First-principles data

r2SCAN+rVV10 run on rs-Al₀.₇₅Sc₀.₂₅N with 18.8% Hf and 6.25% charge-compensating vacancies on the cation sites, zero pressure, one Al₂₄Sc₁₂Hf₉N₄₈ SQS (remark: not checked against measurements) finished: a-axis lattice constant = 4.293 Å
GGA-PBEsol run on wurtzite Al0.75Sc0.25N with Si on 6.25% of the cation sites and compensating vacancies on 2.08% of the cation sites, (0001) film at +3% biaxial strain, one quasi-random Al32Sc12Si3N48 cell (remark: not checked against measurements) finished: a-axis lattice constant = 3.315 Å, c lattice parameter = 4.793 Å
r2SCAN+rVV10 run on Mg-Ta co-doped wurtzite AlN with 16.7% Mg and 8.33% Ta on the cation sites, (0001) film, +2% biaxial strain, one Al₃₆Mg₈Ta₄N₄₈ SQS (remark: not checked against measurements) finished: a-axis lattice constant = 3.243 Å, c lattice parameter = 4.937 Å
GGA-PBEsol run on polar orthorhombic (Pca21) ZrO2 with N on 3.12% of the anion sites and compensating vacancies on 1.56% of the O sites, (111) film at -2% biaxial strain, Zr32O61N2 cell (remark: not checked against measurements) finished: a-axis lattice constant = 5.207 Å, b = 5.032 Å, c lattice parameter = 5.058 Å